{"formula": "SiO2(101) (α-cristobalite, 4.9 single silanols/nm²)", "case": "band of the O-H stretch of weakly hydrogen-bonded OH bonded to Si (the higher in wavenumber of 2 such; 2 modes per cell) at the reacting site before the step O-HfCl3* + N2H4 → O-HfCl2(NHNH2)* + HCl (earlier: HfCl4 binds at O-H and loses Cl as HCl), supercell cross-section 1.6 nm²", "xc": "r2SCAN+rVV10", "remark": "not checked against measurements", "IR intensity per cell from the dynamic dipole normal to the surface [km/mol]": 82}
{"formula": "p(2×2) buckled-dimer reconstruction of clean Si(100)", "case": "band of the Mo-Cl stretch of Cl bonded to Mo (mixed with the motion of the slab's own bonds; one mode per cell) at the reacting site after the step MoO2Cl2 → MoO2Cl* + Cl*, supercell cross-section 1.2 nm²", "xc": "rev-vdW-DF2", "remark": "not checked against measurements; the product may have lower forms; less sure, as it couples to atoms that were held", "IR intensity per cell from the dynamic dipole normal to the surface [km/mol]": 0.6}
{"formula": "m-HfO2(-111) surface without adsorbates", "case": "band of the rock of CH3 bonded to Si (the highest in wavenumber of 3 such; 3 modes per cell) at the reacting site after the step SiMe3(NMe2) → SiMe3* + NMe2*, supercell cross-section 1.3 nm²", "xc": "DFT-PBEsol", "remark": "not checked against measurements; the product may have lower forms", "IR intensity per cell from the dynamic dipole normal to the surface [km/mol]": 6.5}
{"formula": "hydroxylated (0001) surface of α-Al2O3 at a bridging OH coverage of 15.3 nm⁻²", "case": "band of the Mo-F stretch of F bonded to Mo (mixed with the bend of OH bonded to two Al; the higher in wavenumber of 2 such; one mode per cell) at the reacting site after the step O-H* + MoF6 → O-MoF5* + HF, supercell cross-section 1.4 nm²", "xc": "rev-vdW-DF2", "remark": "not checked against measurements; the product may have lower forms", "IR intensity per cell from the dynamic dipole normal to the surface [km/mol]": 82}
{"formula": "(0001) surface of β-Si3N4 bearing 6.0 NH2 and 6.0 NH per square nanometer", "case": "band of the N-H stretch of hydrogen-bonded NH2 bonded to two Si (the higher in wavenumber of 2 such; one mode per cell) at the reacting site after the step N-H* + MoF6 → N-MoF5* + HF, supercell cross-section 1.5 nm²", "xc": "DFT-PBEsol", "remark": "not checked against measurements; the product may have lower forms; rough, from few k-points", "IR intensity per cell summed over both in-plane directions [km/mol]": 930}
{"formula": "H-saturated Ge(100)-2×1 (two H per dimer, one on each Ge)", "case": "band of the antisymmetric Mo-O stretch of O bonded to Mo (one mode per cell) at the reacting site after the step Ge-H* + MoO2Cl2 → Ge-MoO2Cl* + HCl, supercell cross-section 1.3 nm²", "xc": "DFT-PBEsol", "remark": "not checked against measurements; the product may have lower forms", "IR intensity per cell from the dynamic dipole normal to the surface [km/mol]": 6.5}